DFT results

r²SCAN+SOC gives the (001) surface of ZrGe (Pnma) (5.4 Å film) (remark: doubtful: it includes the strain energy of another functional's geometry) a specific surface energy of 1.36 J/m².
SevenNet-0 (machine-learned potential) gives the (10-10) surface of Pb2Sn2S3Se (R-3m) (6.0 Å film) a specific surface energy of 0.24 J/m².
r2SCAN gives the (100) surface of TaRhNiCu (I4̄m2, #119) (5.7 Å thick layer) a specific surface energy of 2.76 J/m².
BEEF-vdW gives the (100) surface of CeS₂ (P4/nmm, #129) (8.0 Å thick layer) (remark: doubtful: it includes the strain energy of another functional's geometry) a specific surface energy of 0.33 J/m².
LDA gives the (010) surface of Pb5Se4Te (Immm) (9.3 Å film) (remark: doubtful: it includes the strain energy of another functional's geometry) a specific surface energy of 0.38 J/m².
OFR2 gives the (112̄0) surface of Pt₃Pd₂Zn₄ (P3̄m1, #164) (6.4 Å thick layer) (remark: doubtful: it includes the strain energy of another functional's geometry) a specific surface energy of 1.49 J/m².
SCAN+rVV10 predicts that the (110) surface of TiFe2Rh (F-43m) (8.3 Å film) (remark: doubtful: it includes the strain energy of another functional's geometry) has a specific surface energy of 2.62 J/m².
r²SCAN+SOC gives the (10-10) surface of Fe5Si (P-3m1) (6.8 Å film) (remark: doubtful: it includes the strain energy of another functional's geometry) a specific surface energy of 2.52 J/m².
HSE06 predicts that the (112̄0) surface of NiAu₂Sb₆ (P3̄1m, #162) (13.6 Å thick layer) (remark: doubtful: it includes the strain energy of another functional's geometry) has a specific surface energy of 0.55 J/m².
r2SCAN gives the (100) surface of Ca₂GeP₂ (Cmc2₁, #36) (3.8 Å thick layer) a specific surface energy of 0.66 J/m².
r2SCAN predicts that the (110) surface of CoNi₂Zn (P4/mmm, #123) (5.3 Å thick layer) has a specific surface energy of 2.07 J/m².
HSE12s gives the (001) surface of LaZrTe₃ (C2/m, #12) (9.4 Å thick layer) (remark: doubtful: it includes the strain energy of another functional's geometry) a specific surface energy of 0.25 J/m².
SevenNet-l3i5 (machine-learned potential) predicts that the (112̄0) surface of CaAgF₃ (R3c, #161) (5.9 Å thick layer) has a specific surface energy of 0.33 J/m².
PET-OMat-S (machine-learned potential) gives the (111) surface of Cs₂WBr₆ (Fm3̄m, #225) (12.2 Å thick layer) a specific surface energy of 0.04 J/m².
r²SCAN+D3(BJ)-ATM predicts that the (110) surface of LiGaO2 (I-42d) (4.7 Å film) has a specific surface energy of 1.56 J/m².
HISS+SOC gives the (010) surface of InGa₄NAs₄ (Cm, #8) (3.9 Å thick layer) (remark: doubtful: it includes the strain energy of another functional's geometry) a specific surface energy of 0.42 J/m².